Calculated properties

| compound | space group | case | functional | work function Φ [eV] |
|---|---|---|---|---|
| MnAu₂Ga | Fm3̄m, no. 225 | (110) facet, 4.5 Å film | DFT (PBEsol) | 4.68 |
| Rh2Pd | I4/mmm | (100) surface, 6.7 Å film | BLYP | 4.45 |
| Ru2Si | C2/m | (100) surface, 4.9 Å film | hybrid DFT (HSE06) | 3.99 |
| Mg₃RuPd₂Sn₃ | P6̄2m, no. 189 | (101̄0) facet, 13.1 Å film | r²SCAN+SOC | 4.35 |